| Crystal | Space group | Method | Result |
|---|---|---|---|
| Sc6NiTe2 | P-62m | PET-OMat-S (machine-learned potential) | volume 21.8 A^3/atom |
| HfNbC2 | C2/c | PBE | crystal density 10.35 g/cm^3; avg. NN distance r_NN 2.265 Å; lattice parameter a 6.449 Å; b 12.88 Å; c-axis lattice parameter 5.586 Å; lattice angle β of the conventional cell 125.2 degrees |